SiH2(NHtBu)2 adsorbed on bare Ir(111), molecularly adsorbed at 0.63 per nm² / vdW-DF2 (remark: at best metastable, as a reacted form is lower in r2SCAN+rVV10) / shortest adsorbate–surface H–Ir distance: 1.77 Å